DFT results

When the magnesium cobalt iridium boride MgCoIr2B (P4/mmm) is calculated with BEEF-vdW, the formation energy is -0.22 eV/atom. We ran HSE06 hybrid DFT on SrAsH (R3m) (-1.5% biaxial strain in the (0001) plane) and found that its mean electron effective mass is 0.36 m_e. We ran r²SCAN+rVV10 on Ge5SiC4 (Imm2) (remark: doubtful: it includes the strain energy of another functional's geometry) and found that its formation energy is 0.91 eV/atom. We ran HSE06 hybrid DFT on Zr2N2O (I4/mmm) and found that its computed smallest direct gap is 3.083 eV. We ran HISS on Pt3Ni2Al intermetallic (Cmmm) and found that its computed band gap is 0.00 eV. We ran PET-MAD-S 1.6 (machine-learned potential) on Ag5Zn3 intermetallic (P4/mmm) and found that its volume is 16.2 Å³/atom. When Ir3CuN (Pm-3m) is calculated with PET-OMat-S (machine-learned potential), the volume is 13.3 Å³/atom. We ran DFT (PBEsol) on Zr5NiZn4 intermetallic (P4/mmm) (ε_biax = -0.8% in the (001) plane) and found that its volume is 17.3 Å³/atom. When CdSn3S3Se (R3m) (in the unit cell of CdPb3S3Se) is calculated with r2SCAN meta-GGA, the mean distance to the nearest neighbour is 2.776 Å and the mean distance from the Sn site to its 6 nearest neighbours is 2.998 Å. We ran r2SCAN meta-GGA on HfTaGe (P4/nmm) and found that its density of states within about 0.2 eV of the Fermi level is 0.330 states/eV per atom. When LaMn2GeSi (I4mm) is calculated with PBEsol+SOC, the density of states within about 0.2 eV of the Fermi level is 0.637 states/eV per atom, the largest spin moment on one atom is 1.899 μB and the largest orbital moment on one atom, in size is 0.027 μB. We ran PET-MAD-S 1.6 (machine-learned potential) on Sr2PtLi intermetallic (R3m) (remark: without LO-TO splitting) and found that its highest zone-center phonon frequency is 397 cm-1. We ran r2SCAN meta-GGA on La2Cu2Mg intermetallic (Immm) and found that its density is 5.939 g/cm³, its mean distance to the nearest neighbour is 2.807 Å, its lattice constant a is 4.697 Å, its lattice constant b is 6.143 Å, its lattice constant c is 8.319 Å and its mean distance from the Mg site to its 4 nearest neighbours is 2.970 Å. When As2S3 (P-1) (ε_biax = -1% in the (001) plane) is calculated with PBE0, the computed smallest direct gap is 3.744 eV. Experiment gives unstrained As2S3 (phase not stated) a smallest direct gap of 2.9 eV (single crystal, optical absorption and reflectivity). We ran DFT (PBEsol) on NaAu2As (Cmcm) and found that its volume is 21.2 Å³/atom. When the rubidium strontium bismuth oxide RbSr2BiO5 (Immm) is calculated with LAK, the formation energy is -2.14 eV/atom.